First-principles data

NaRaBO3 (#12) was studied in r2SCAN meta-GGA, where its average Bader charge of Na equals 0.88 e, its average Bader charge of Ra equals 1.62 e, its average Bader charge of B equals 2.37 e and its average Bader charge of O equals -1.63 e.

Within r2SCAN meta-GGA, HfZr3Al8 (#156) is found to have an average Bader charge of Hf of 0.86 e, an average Bader charge of Zr of 0.97 e and an average Bader charge of Al of -0.47 e.

K2Mg(SeO3)2 (#166) was studied in r2SCAN meta-GGA, where its average Bader charge of K equals 0.87 e, its average Bader charge of Mg equals 1.77 e, its average Bader charge of Se equals 1.99 e and its average Bader charge of O equals -1.25 e.

Within r2SCAN meta-GGA, Ti6TaIn (#166) is found to have an average Bader charge of Ti of 0.62 e, an average Bader charge of Ta of -2.04 e and an average Bader charge of In of -1.69 e.

Within r2SCAN meta-GGA, KHfON (Pca21) is found to have an average Bader charge of K of 0.83 e, an average Bader charge of Hf of 2.36 e, an average Bader charge of O of -1.37 e and an average Bader charge of N of -1.82 e.

Within r2SCAN meta-GGA, HfTa4Ir5 (#123) is found to have an average Bader charge of Hf of 1.59 e, an average Bader charge of Ta of 1.33 e and an average Bader charge of Ir of -1.38 e.

Within r2SCAN meta-GGA, ZrS2 (#11) is found to have an average Bader charge of Zr of 2.18 e and an average Bader charge of S of -1.09 e.

Within r2SCAN meta-GGA, ZrTaMnRu (#99) is found to have an average Bader charge of Zr of 1.38 e, an average Bader charge of Ta of 0.94 e, an average Bader charge of Mn of -0.88 e and an average Bader charge of Ru of -1.44 e.

LaRh2Cu3 (#191) was studied in r2SCAN meta-GGA, where its average Bader charge of La equals 1.47 e, its average Bader charge of Rh equals -0.59 e and its average Bader charge of Cu equals -0.10 e.

Bi7ScTi6O24 (P1) was studied in r2SCAN meta-GGA, where its average Bader charge of Bi equals 2.00 e, its average Bader charge of Sc equals 2.13 e, its average Bader charge of Ti equals 2.30 e and its average Bader charge of O equals -1.25 e.

BaMnGaF7 (#15) was studied in r2SCAN+U, where its average Bader charge of Ba equals 1.77 e, its average Bader charge of Mn equals 1.67 e, its average Bader charge of Ga equals 2.19 e and its average Bader charge of F equals -0.80 e.

La2Au5Si3 (#72) was studied in r2SCAN meta-GGA, where its average Bader charge of La equals 1.68 e, its average Bader charge of Au equals -0.95 e and its average Bader charge of Si equals 0.46 e.

Within r2SCAN meta-GGA, Zr4AuGa (P4/mcc) is found to have an average Bader charge of Zr of 0.82 e, an average Bader charge of Au of -1.69 e and an average Bader charge of Ga of -1.59 e.

Y4Pt2Ag (#166) was studied in r2SCAN meta-GGA, where its average Bader charge of Y equals 1.61 e, its average Bader charge of Pt equals -2.63 e and its average Bader charge of Ag equals -1.19 e.

Within r2SCAN+rVV10, BaAgNbS4 (#11) is found to have an average Bader charge of Ag of 0.43 e, an average Bader charge of Ba of 1.53 e, an average Bader charge of Nb of 1.90 e and an average Bader charge of S of -0.96 e.

Sc6P5Cl (#12) was studied in r2SCAN meta-GGA, where its average Bader charge of Sc equals 1.68 e, its average Bader charge of P equals -1.83 e and its average Bader charge of Cl equals -0.91 e.